At the DFT-r2SCAN level, a Ga atom (bonded to 5 O; 3.60 Å from the defect) at interstitial H (charge -1; as H on metal; nearest metals Zn at 1.7 Å, In at 1.9 Å, Ga at 3.1 Å, Ga at 3.4 Å and Zn at 3.4 Å) in low-density non-crystalline InGaZnO4 (mass density 5.53 g/cm³) (remark: such values missed their lab check; a learned potential made the glass; usually not the lowest form at this charge) shows a quadrupole coupling C_Q of ⁷¹Ga of 8.3 MHz and a field-gradient asymmetry η of 0.87.